Relaxed structures from a DFT study of Mg at the coincidence interface of Ru(0001) with N-terminated WC-type TaN(0001)

They can include metastable forms and reference structures, such as a clean host or a free molecule. Learned potentials proposed many of the starting structures, and made any amorphous part.

A periodic cell (MgN52Ru95Ta39), relaxed in r2SCAN with the first 42 atoms held:
187
Lattice="10.8172 0 0 -5.4086 9.368 0 -5.4086 3.1227 22.3276" pbc="T T T"
Ta 5.382 3.135 19.034
Ta -2.513 3.827 19.01
Ta 0.411 4.533 19.034
Ta 3.305 5.283 19.022
Ta -4.585 6.02 19.01
Ta -1.65 6.718 19.01
Ta 1.244 7.453 19.029
Ta -6.669 8.159 19.029
Ta -3.723 8.896 19.034
Ta -0.824 9.621 19.022
Ta -8.732 10.321 19.029
Ta -5.82 11.028 19.022
Ta -2.916 11.767 19.061
N -2.916 5.522 20.111
N -0.888 3.342 20.158
N -5.817 4.856 20.158
N -0.02 6.228 20.165
N -4.975 7.676 20.165
N -2.042 8.367 20.158
N -9.161 12.029 20.165
N 2.049 4.13 20.273
N 2.893 6.957 20.268
N 0.831 9.142 20.268
N -7.063 9.834 20.268
N -4.194 10.517 20.273
N -1.194 11.285 20.273
Ru 2.553 5.537 21.945
Ru -0.228 10.146 21.945
Ru -5.663 10.25 21.945
Ru 3.923 3.107 22.012
Ru 1.165 3.283 22.012
Ru -6.988 7.843 22.005
Ru 1.131 7.888 22.005
Ru -8.298 10.202 22.005
Ru -3.017 10.175 22.012
Ru -4.207 3.129 22.051
Ru -1.509 3.239 22.06
Ru -5.596 5.445 22.06
Ru -2.916 5.522 22.095
Ru -0.198 5.599 22.051
Ru -4.342 7.836 22.051
Ru -1.642 7.881 22.06
Ru -2.911 5.538 1.735
Ru 3.839 7.868 1.75
Ru -0.214 0.845 1.788
Ru 7.921 0.85 1.752
Ru 2.494 0.853 1.801
Ru 5.215 0.852 1.792
Ru -1.554 3.199 1.752
Ru 1.15 3.202 1.799
Ru 3.855 3.19 1.8
Ru 6.577 3.187 1.757
Ru 5.204 5.535 1.765
Ru -0.208 5.565 1.758
Ru 2.498 5.55 1.787
Ru -4.279 7.863 1.76
Ru -1.562 7.882 1.755
Ru 1.148 7.894 1.755
Ru -0.191 2.43 3.895
Ru 2.508 2.434 3.926
Ru 5.21 2.438 3.919
Ru 7.922 2.43 3.886
Ru -1.546 4.778 3.862
Ru 1.153 4.775 3.898
Ru 3.855 4.773 3.91
Ru 6.561 4.773 3.874
Ru -2.908 7.119 3.883
Ru -0.198 7.13 3.885
Ru 2.501 7.118 3.92
Ru 5.201 7.111 3.892
Ru -4.252 9.462 3.906
Ru -1.551 9.469 3.908
Ru 1.158 9.468 3.909
Ru 3.86 9.452 3.901
Ru -0.196 0.891 6.047
Ru 7.926 0.893 6.044
Ru -1.539 3.24 6.031
Ru 6.571 3.235 6.042
Ru -2.891 5.577 6.019
Ru -0.193 5.591 6.031
Ru -4.245 7.921 6.036
Ru -1.547 7.918 6.048
Ru 3.861 7.925 6.043
Ru 2.513 0.893 6.066
Ru 5.224 0.902 6.072
Ru 1.161 3.244 6.057
Ru 3.877 3.236 6.069
Ru 2.514 5.59 6.06
Ru 5.221 5.586 6.078
Ru 1.168 7.925 6.058
Ru 7.932 2.474 8.149
Ru -1.522 4.815 8.122
Ru 6.583 4.812 8.145
Ru -0.176 7.165 8.149
Ru -0.183 2.462 8.17
Ru 2.529 2.487 8.198
Ru 5.228 2.483 8.226
Ru 1.168 4.828 8.166
Ru 3.871 4.828 8.175
Ru -2.903 7.148 8.155
Ru 2.539 7.157 8.211
Ru 5.209 7.18 8.17
Ru -4.247 9.516 8.18
Ru -1.526 9.502 8.185
Ru 1.171 9.505 8.187
Ru 3.873 9.495 8.18
Ru 6.693 3.162 10.248
Ru -1.459 3.308 10.213
Ru 1.226 3.36 10.222
Ru -2.833 5.585 10.193
Ru -0.178 5.688 10.195
Ru -1.62 7.959 10.209
Ru -2.94 10.313 10.207
Ru 2.574 10.325 10.236
Ru 3.878 3.183 10.302
Ru 2.494 5.615 10.331
Ru -4.214 7.984 10.255
Ru 1.123 7.983 10.265
Ru -5.556 10.333 10.333
Ru -0.23 10.268 10.334
Mg 5.257 5.647 10.404
Ru 3.84 8.004 10.367
N -7.084 9.765 11.948
N 4.177 1.889 12.019
N 2.025 4.053 12.03
N 2.901 6.883 11.993
N -5.014 7.571 12.049
N 0.795 9.088 12.009
N -4.203 10.499 12.016
N 7.004 2.615 12.127
N -0.899 3.311 12.127
N 4.989 4.742 12.138
N -0.032 6.141 12.131
N -2.065 8.319 12.12
N -2.968 5.488 12.156
Ta 2.475 2.346 13.227
Ta 1.235 7.405 13.232
Ta -6.681 8.11 13.247
Ta -3.774 8.837 13.227
Ta 2.065 10.268 13.237
Ta -5.844 10.977 13.245
Ta 5.367 3.078 13.296
Ta -2.536 3.786 13.254
Ta 0.394 4.488 13.27
Ta 3.304 5.223 13.252
Ta -4.617 5.952 13.299
Ta -1.673 6.668 13.258
Ta -0.849 9.568 13.25
N -3.766 2.602 14.748
N -0.85 3.309 14.746
N 2.059 4.033 14.732
N -0.009 6.206 14.742
N 2.889 6.927 14.716
N -5.018 7.657 14.731
N -2.089 8.377 14.736
N 0.822 9.093 14.713
N -7.088 9.803 14.709
N -4.175 10.524 14.717
N -1.274 11.253 14.736
N 4.957 4.767 14.768
N -2.927 5.487 14.76
Ta 2.48 2.371 16.144
Ta -2.511 3.809 16.139
Ta 0.402 4.527 16.144
Ta 3.307 5.254 16.143
Ta -4.595 5.981 16.146
Ta -1.673 6.699 16.137
Ta 1.234 7.418 16.134
Ta -6.673 8.139 16.136
Ta -3.755 8.862 16.134
Ta -0.845 9.583 16.137
Ta 2.067 10.299 16.135
Ta -5.836 11.014 16.137
Ta 5.388 3.093 16.154
N -3.755 2.617 17.542
N -0.839 3.324 17.536
N 4.963 4.792 17.541
N -2.921 5.505 17.522
N -0.004 6.227 17.539
N -5.006 7.675 17.538
N -2.078 8.399 17.533
N 2.064 4.054 17.562
N 2.891 6.95 17.556
N 0.828 9.117 17.555
N -7.079 9.821 17.556
N -4.16 10.547 17.558
N -1.266 11.279 17.563

A periodic cell (MgN52Ru95Ta39), relaxed in r2SCAN with the first 42 atoms held:
187
Lattice="10.8172 0 0 -5.4086 9.368 0 -5.4086 3.1227 22.3276" pbc="T T T"
Ta 5.382 3.135 19.034
Ta -2.513 3.827 19.01
Ta 0.411 4.533 19.034
Ta 3.305 5.283 19.022
Ta -4.585 6.02 19.01
Ta -1.65 6.718 19.01
Ta 1.244 7.453 19.029
Ta -6.669 8.159 19.029
Ta -3.723 8.896 19.034
Ta -0.824 9.621 19.022
Ta -8.732 10.321 19.029
Ta -5.82 11.028 19.022
Ta -2.916 11.767 19.061
N -2.916 5.522 20.111
N -0.888 3.342 20.158
N -5.817 4.856 20.158
N -0.02 6.228 20.165
N -4.975 7.676 20.165
N -2.042 8.367 20.158
N -9.161 12.029 20.165
N 2.049 4.13 20.273
N 2.893 6.957 20.268
N 0.831 9.142 20.268
N -7.063 9.834 20.268
N -4.194 10.517 20.273
N -1.194 11.285 20.273
Ru 2.553 5.537 21.945
Ru -0.228 10.146 21.945
Ru -5.663 10.25 21.945
Ru 3.923 3.107 22.012
Ru 1.165 3.283 22.012
Ru -6.988 7.843 22.005
Ru 1.131 7.888 22.005
Ru -8.298 10.202 22.005
Ru -3.017 10.175 22.012
Ru -4.207 3.129 22.051
Ru -1.509 3.239 22.06
Ru -5.596 5.445 22.06
Ru -2.916 5.522 22.095
Ru -0.198 5.599 22.051
Ru -4.342 7.836 22.051
Ru -1.642 7.881 22.06
Ru -2.916 5.524 1.735
Ru -0.223 0.833 1.791
Ru 2.488 0.84 1.797
Ru 5.208 0.837 1.787
Ru 7.92 0.832 1.754
Ru -1.559 3.185 1.757
Ru 1.147 3.19 1.797
Ru 3.849 3.176 1.8
Ru 6.572 3.173 1.757
Ru -0.214 5.55 1.759
Ru 2.491 5.534 1.786
Ru 5.198 5.518 1.75
Ru -4.288 7.852 1.764
Ru -1.566 7.869 1.753
Ru 1.14 7.881 1.758
Ru 3.834 7.86 1.755
Ru -0.202 2.408 3.892
Ru 2.495 2.404 3.93
Ru 5.198 2.404 3.906
Ru 7.912 2.403 3.878
Ru -1.558 4.747 3.866
Ru 1.142 4.746 3.902
Ru 3.839 4.737 3.906
Ru 6.551 4.739 3.866
Ru -2.92 7.092 3.867
Ru -0.208 7.1 3.882
Ru 2.483 7.087 3.899
Ru 5.194 7.076 3.874
Ru -4.261 9.427 3.895
Ru -1.564 9.437 3.903
Ru 1.143 9.434 3.899
Ru 3.85 9.42 3.93
Ru -0.208 0.848 6.01
Ru 7.9 0.848 6.006
Ru -1.562 3.188 6.046
Ru 6.562 3.186 6.043
Ru -2.915 5.53 6.013
Ru -0.211 5.537 6.034
Ru 5.203 5.526 6.036
Ru -4.276 7.871 6.046
Ru -1.564 7.872 6.034
Ru 3.838 7.858 6.007
Ru 1.14 3.198 6.062
Ru 3.855 3.186 6.069
Ru 2.491 5.54 6.06
Ru 1.151 7.88 6.059
Ru -2.92 10.206 6.062
Ru -0.204 10.211 6.061
Ru 6.552 4.748 8.143
Ru -1.564 4.76 8.136
Ru -2.919 7.092 8.139
Ru -0.207 2.424 8.179
Ru 2.491 2.41 8.193
Ru 5.211 2.396 8.194
Ru 7.904 2.421 8.169
Ru 1.149 4.762 8.195
Ru 3.842 4.759 8.19
Ru -0.204 7.101 8.156
Ru 2.479 7.078 8.21
Ru 5.206 7.078 8.158
Ru -4.266 9.432 8.184
Ru -1.558 9.441 8.19
Ru 1.121 9.432 8.207
Mg 3.837 9.423 8.251
Ru 3.878 3.117 10.227
Ru 1.183 3.249 10.228
Ru 6.623 3.16 10.227
Ru -1.486 3.256 10.212
Ru 5.211 5.433 10.232
Ru -2.914 5.535 10.19
Ru -0.219 5.624 10.222
Ru -4.337 7.832 10.211
Ru -1.652 7.908 10.226
Ru -2.985 10.225 10.214
Ru 2.522 5.483 10.319
Ru 1.093 7.895 10.267
Ru -0.272 10.209 10.335
Ru 3.87 7.765 10.403
Ru -5.578 10.316 10.443
Ru 2.504 10.273 10.396
N 4.191 1.918 12.022
N 2.061 4.093 12.023
N 2.927 6.939 12.025
N 0.847 9.127 11.984
N -7.053 9.834 11.964
N -4.196 10.522 12.028
N 7.035 2.673 12.119
N -0.888 3.342 12.13
N 5.001 4.846 12.129
N -0.008 6.184 12.12
N -4.975 7.691 12.109
N -2.049 8.358 12.128
N -2.92 5.519 12.164
Ta 2.494 2.39 13.222
Ta 1.249 7.444 13.239
Ta 5.382 3.117 13.263
Ta -2.51 3.821 13.262
Ta 0.42 4.526 13.265
Ta 3.309 5.274 13.263
Ta -4.585 6.018 13.265
Ta -1.647 6.709 13.265
Ta -6.669 8.158 13.265
Ta -3.733 8.888 13.261
Ta -0.821 9.61 13.25
Ta 2.085 10.313 13.251
Ta -5.823 11.029 13.271
N -3.753 2.628 14.742
N 2.071 4.063 14.733
N 4.974 4.804 14.748
N 0.004 6.235 14.742
N 2.901 6.959 14.725
N -4.996 7.686 14.743
N -2.067 8.408 14.745
N 0.836 9.125 14.715
N -7.078 9.835 14.721
N -4.154 10.559 14.732
N -1.256 11.286 14.728
N -0.836 3.338 14.751
N -2.915 5.518 14.757
Ta 2.493 2.394 16.144
Ta 5.398 3.118 16.144
Ta -2.502 3.832 16.14
Ta 0.413 4.55 16.145
Ta 3.318 5.276 16.143
Ta -4.584 6.002 16.14
Ta -1.662 6.721 16.14
Ta 1.245 7.44 16.138
Ta -6.663 8.16 16.144
Ta -3.741 8.885 16.144
Ta -0.832 9.606 16.138
Ta 2.077 10.322 16.14
Ta -5.824 11.037 16.145
N -3.752 2.633 17.54
N -0.834 3.339 17.538
N 4.971 4.805 17.537
N -2.916 5.519 17.521
N 0.002 6.24 17.54
N -4.998 7.686 17.54
N -2.069 8.413 17.536
N 2.07 4.067 17.561
N 2.898 6.961 17.558
N 0.834 9.13 17.557
N -7.073 9.834 17.56
N -4.151 10.562 17.562
N -1.257 11.293 17.56

A slab (MgN52Ru96Ta39), relaxed in r2SCAN with the first 42 atoms held:
188
Lattice="10.8172 0 0 -5.4086 9.368 0 0 0 33.39" pbc="T T F"
Ta 4.583 0.255 13.347
Ta -0.413 1.661 13.347
Ta 8.302 3.828 13.335
Ta 3.303 5.285 13.347
Ta 6.23 6.021 13.335
Ta -1.652 6.719 13.335
Ta 7.492 0.954 13.354
Ta 2.491 2.4 13.387
Ta 5.381 3.136 13.359
Ta 0.409 4.535 13.359
Ta 1.243 7.454 13.354
Ta 4.147 8.16 13.354
Ta -3.725 8.898 13.359
N -2.918 5.523 14.436
N 7.064 2.662 14.49
N -0.89 3.343 14.483
N 4.998 4.857 14.483
N -0.022 6.229 14.49
N 5.84 7.677 14.49
N -2.044 8.369 14.483
N 9.161 0.468 14.593
N 1.214 1.15 14.598
N 4.213 1.919 14.598
N 2.047 4.132 14.598
N 2.891 6.958 14.593
N 0.83 9.143 14.593
Ru 2.39 0.808 16.337
Ru 5.179 0.779 16.27
Ru 7.926 0.835 16.33
Ru -0.256 0.883 16.27
Ru 3.921 3.108 16.337
Ru 1.163 3.284 16.337
Ru 2.551 5.538 16.27
Ru 3.827 7.844 16.33
Ru 1.129 7.889 16.33
Ru 6.608 3.131 16.376
Ru -1.511 3.24 16.385
Ru 5.219 5.446 16.385
Ru -2.918 5.523 16.42
Ru -0.2 5.601 16.376
Ru -4.344 7.837 16.376
Ru -1.644 7.882 16.385
Mg -0.003 0.008 5.241
N 9.247 0.461 6.42
N 1.174 1.133 6.426
N 5.794 7.788 6.416
N 4.163 1.945 6.509
N 7.065 2.644 6.498
N -0.848 3.37 6.506
N 2.104 4.06 6.51
N 5.002 4.802 6.501
N -2.95 5.527 6.492
N -0.007 6.242 6.503
N 2.907 6.959 6.51
N -2.077 8.416 6.505
N 0.842 9.17 6.507
Ta 4.569 0.23 7.509
Ta 7.557 0.942 7.503
Ta 2.437 2.337 7.52
Ta 5.405 3.121 7.475
Ta 8.319 3.859 7.486
Ta 0.435 4.56 7.518
Ta 3.317 5.283 7.502
Ta 6.211 6.084 7.492
Ta -1.671 6.714 7.508
Ta 1.232 7.457 7.514
Ta -0.429 1.755 7.583
Ta 4.1 8.126 7.58
Ta -3.683 8.865 7.582
N 9.13 0.482 9.07
N 1.26 1.212 9.08
N 4.142 1.917 9.094
N 7.063 2.629 9.081
N -0.828 3.359 9.108
N 2.068 4.084 9.097
N 4.981 4.807 9.083
N -2.908 5.521 9.078
N 0 6.242 9.09
N 2.902 6.968 9.11
N 5.823 7.67 9.066
N -2.082 8.406 9.108
N 0.824 9.116 9.093
Ta 6.236 5.998 10.449
Ta 4.573 0.243 10.47
Ta 7.477 0.959 10.461
Ta -0.419 1.676 10.474
Ta 2.494 2.405 10.48
Ta 5.398 3.122 10.458
Ta 8.313 3.837 10.453
Ta 0.412 4.56 10.473
Ta 3.32 5.281 10.468
Ta -1.666 6.721 10.46
Ta 1.241 7.445 10.472
Ta 4.154 8.165 10.472
Ta -3.746 8.886 10.474
N -2.919 5.521 11.845
N 9.149 0.47 11.89
N 1.255 1.198 11.895
N 4.153 1.932 11.893
N 7.064 2.638 11.866
N -0.839 3.345 11.866
N 2.068 4.074 11.896
N 4.973 4.807 11.863
N -0.003 6.244 11.872
N 2.898 6.963 11.891
N 5.818 7.683 11.868
N -2.071 8.416 11.867
N 0.832 9.135 11.891
Ru 1.138 1.632 18.403
Ru 3.832 1.609 18.403
Ru 6.529 1.602 18.411
Ru 9.249 1.618 18.406
Ru -0.199 3.956 18.439
Ru 2.506 3.953 18.403
Ru 5.187 3.95 18.439
Ru 1.163 6.292 18.411
Ru 3.847 6.304 18.406
Ru -0.211 8.64 18.406
Ru 2.492 8.643 18.39
Ru -2.92 8.657 18.439
Ru 5.192 8.668 18.411
Ru 7.894 3.958 18.452
Ru -1.56 6.296 18.452
Ru 6.551 6.308 18.452
Ru -0.212 0.843 20.541
Ru 5.191 0.827 20.542
Ru 7.9 0.835 20.529
Ru 2.503 5.513 20.542
Ru 1.142 7.856 20.529
Ru 3.849 7.861 20.53
Ru 2.486 0.836 20.565
Ru -1.563 3.181 20.558
Ru 1.149 3.18 20.565
Ru 3.847 3.166 20.565
Ru 6.554 3.17 20.559
Ru -2.914 5.518 20.572
Ru -0.207 5.523 20.559
Ru 5.204 5.515 20.559
Ru -4.273 7.86 20.559
Ru -1.567 7.856 20.558
Ru 1.141 1.611 22.712
Ru 3.848 1.612 22.712
Ru 6.552 1.609 22.706
Ru 9.254 1.608 22.702
Ru -0.209 3.954 22.705
Ru 2.495 3.956 22.712
Ru 5.198 3.954 22.705
Ru 7.903 3.952 22.71
Ru -1.559 6.297 22.711
Ru 1.145 6.299 22.706
Ru 3.844 6.299 22.702
Ru 6.55 6.298 22.71
Ru -2.914 8.64 22.706
Ru -0.206 8.64 22.703
Ru 2.495 8.638 22.692
Ru 5.196 8.639 22.706
Ru -0.211 0.829 24.835
Ru 2.494 0.83 24.84
Ru 5.199 0.829 24.835
Ru 7.904 0.828 24.835
Ru -1.561 3.171 24.837
Ru 1.143 3.172 24.84
Ru 3.846 3.171 24.84
Ru 6.55 3.17 24.838
Ru -2.914 5.514 24.841
Ru -0.208 5.514 24.838
Ru 2.494 5.515 24.834
Ru 5.197 5.513 24.837
Ru -4.267 7.857 24.839
Ru -1.562 7.858 24.838
Ru 1.143 7.857 24.835
Ru 3.845 7.856 24.835
Ru 1.145 1.611 26.887
Ru 3.847 1.611 26.887
Ru 6.554 1.608 26.883
Ru 9.257 1.609 26.884
Ru 5.199 3.95 26.883
Ru 7.905 3.95 26.881
Ru -0.207 3.953 26.883
Ru 2.496 3.951 26.887
Ru -1.559 6.296 26.881
Ru 1.145 6.297 26.883
Ru 3.848 6.295 26.884
Ru 6.551 6.294 26.881
Ru -2.915 8.638 26.883
Ru -0.208 8.637 26.884
Ru 2.496 8.636 26.881
Ru 5.197 8.635 26.884

A slab (MgN52Ru96Ta39), relaxed in r2SCAN with the first 42 atoms held:
188
Lattice="10.8172 0 0 -5.4086 9.368 0 0 0 33.39" pbc="T T F"
Ta 4.583 0.255 13.347
Ta -0.413 1.661 13.347
Ta 8.302 3.828 13.335
Ta 3.303 5.285 13.347
Ta 6.23 6.021 13.335
Ta -1.652 6.719 13.335
Ta 7.492 0.954 13.354
Ta 2.491 2.4 13.387
Ta 5.381 3.136 13.359
Ta 0.409 4.535 13.359
Ta 1.243 7.454 13.354
Ta 4.147 8.16 13.354
Ta -3.725 8.898 13.359
N -2.918 5.523 14.436
N 7.064 2.662 14.49
N -0.89 3.343 14.483
N 4.998 4.857 14.483
N -0.022 6.229 14.49
N 5.84 7.677 14.49
N -2.044 8.369 14.483
N 9.161 0.468 14.593
N 1.214 1.15 14.598
N 4.213 1.919 14.598
N 2.047 4.132 14.598
N 2.891 6.958 14.593
N 0.83 9.143 14.593
Ru 2.39 0.808 16.337
Ru 5.179 0.779 16.27
Ru 7.926 0.835 16.33
Ru -0.256 0.883 16.27
Ru 3.921 3.108 16.337
Ru 1.163 3.284 16.337
Ru 2.551 5.538 16.27
Ru 3.827 7.844 16.33
Ru 1.129 7.889 16.33
Ru 6.608 3.131 16.376
Ru -1.511 3.24 16.385
Ru 5.219 5.446 16.385
Ru -2.918 5.523 16.42
Ru -0.2 5.601 16.376
Ru -4.344 7.837 16.376
Ru -1.644 7.882 16.385
Mg 8.314 3.838 5.151
N 7.14 2.723 6.439
N -0.949 3.385 6.44
N -2.887 5.416 6.432
N 9.107 0.505 6.482
N 1.202 1.198 6.503
N 4.17 1.957 6.503
N 2.082 4.112 6.507
N 5.022 4.825 6.481
N -0.007 6.202 6.48
N 2.905 6.967 6.512
N 5.79 7.683 6.497
N -2.067 8.373 6.495
N 0.84 9.107 6.501
Ta 4.548 0.264 7.517
Ta 7.443 0.985 7.491
Ta -0.421 1.69 7.516
Ta 2.476 2.373 7.526
Ta 5.407 3.117 7.516
Ta 0.402 4.514 7.497
Ta 3.352 5.264 7.486
Ta 6.279 6.025 7.483
Ta -1.678 6.72 7.508
Ta 1.211 7.428 7.481
Ta 4.157 8.201 7.482
Ta -3.717 8.892 7.518
Ta 8.313 3.842 7.747
N 9.163 0.468 9.077
N 1.256 1.2 9.103
N 4.146 1.914 9.102
N 7.052 2.63 9.084
N -0.822 3.353 9.085
N 2.064 4.07 9.096
N 4.965 4.791 9.076
N -2.921 5.54 9.078
N -0.002 6.259 9.073
N 2.905 6.963 9.082
N 5.829 7.684 9.085
N -2.089 8.419 9.094
N 0.827 9.139 9.089
Ta 6.226 6.007 10.45
Ta 4.574 0.244 10.469
Ta 7.486 0.952 10.461
Ta -0.414 1.67 10.467
Ta 2.489 2.401 10.486
Ta 5.391 3.121 10.468
Ta 8.315 3.84 10.495
Ta 0.416 4.563 10.464
Ta 3.315 5.282 10.46
Ta -1.665 6.734 10.455
Ta 1.245 7.448 10.458
Ta 4.156 8.161 10.458
Ta -3.746 8.886 10.47
N 9.153 0.467 11.886
N 1.252 1.197 11.895
N 4.152 1.93 11.896
N 7.062 2.63 11.874
N -0.827 3.343 11.87
N 2.067 4.077 11.893
N 4.969 4.81 11.861
N -2.922 5.532 11.85
N -0.001 6.247 11.865
N 2.897 6.965 11.886
N 5.814 7.684 11.866
N -2.072 8.415 11.866
N 0.835 9.133 11.887
Ru 1.135 1.637 18.403
Ru 3.829 1.613 18.403
Ru 6.526 1.606 18.411
Ru 9.246 1.623 18.406
Ru -0.202 3.96 18.439
Ru 2.503 3.958 18.403
Ru 5.184 3.954 18.439
Ru 1.16 6.297 18.411
Ru 3.844 6.308 18.406
Ru -0.215 8.644 18.406
Ru 2.489 8.647 18.39
Ru -2.923 8.661 18.439
Ru 5.189 8.672 18.411
Ru 7.891 3.963 18.452
Ru -1.563 6.3 18.452
Ru 6.548 6.312 18.452
Ru 5.184 0.835 20.542
Ru 7.893 0.844 20.529
Ru -0.219 0.852 20.541
Ru 2.497 5.522 20.542
Ru 1.135 7.865 20.53
Ru 3.842 7.87 20.53
Ru 2.479 0.845 20.565
Ru -1.57 3.19 20.558
Ru 1.142 3.189 20.566
Ru 3.84 3.175 20.566
Ru 6.547 3.179 20.559
Ru -2.921 5.527 20.572
Ru -0.214 5.532 20.559
Ru 5.197 5.524 20.559
Ru -4.28 7.869 20.559
Ru -1.574 7.865 20.558
Ru 1.131 1.625 22.712
Ru 3.838 1.625 22.712
Ru 6.542 1.622 22.706
Ru 9.244 1.622 22.703
Ru -0.219 3.967 22.706
Ru 2.484 3.969 22.712
Ru 5.188 3.967 22.706
Ru 7.892 3.966 22.71
Ru -1.57 6.311 22.711
Ru 1.134 6.313 22.706
Ru 3.834 6.313 22.702
Ru 6.539 6.312 22.71
Ru -2.924 8.653 22.706
Ru -0.216 8.653 22.703
Ru 2.484 8.652 22.693
Ru 5.185 8.653 22.706
Ru -0.224 0.846 24.835
Ru 2.482 0.846 24.841
Ru 5.187 0.846 24.835
Ru 7.891 0.844 24.835
Ru -1.573 3.187 24.838
Ru 1.13 3.188 24.84
Ru 3.834 3.187 24.84
Ru 6.537 3.187 24.839
Ru -2.927 5.53 24.841
Ru -0.221 5.53 24.839
Ru 2.482 5.531 24.835
Ru 5.184 5.529 24.838
Ru -4.28 7.873 24.839
Ru -1.574 7.874 24.838
Ru 1.131 7.873 24.835
Ru 3.832 7.872 24.835
Ru 1.131 1.628 26.887
Ru 3.833 1.629 26.887
Ru 6.541 1.626 26.884
Ru 9.243 1.626 26.884
Ru -0.22 3.97 26.884
Ru 2.482 3.969 26.887
Ru 5.186 3.968 26.883
Ru 7.892 3.968 26.881
Ru -1.573 6.313 26.882
Ru 1.131 6.315 26.884
Ru 3.834 6.312 26.884
Ru 6.537 6.312 26.882
Ru -2.928 8.655 26.884
Ru -0.221 8.654 26.884
Ru 2.482 8.654 26.882
Ru 5.184 8.653 26.884
